Computed values

compound; case; theory; remark; Ea,rev [eV]
bare InP(110); "etch step *InCl2 + Cl2(g) → *InCl2-Cl + Cl (on 1 P), where Cl is shared with In (Cl2 splitting its Cl-Cl bond; once the site has reacted with 2 Cl2), 1.47 nm² cell"; HSE06-D3(BJ)//r2SCAN+rVV10; "not checked against measurements; a barrierless path may exist; a higher saddle may lie on the way; a lower path may exist; the reference surface relaxed to a lower form; the saddle covers only a later part of the step; the saddle covers only part of the step"; 0.15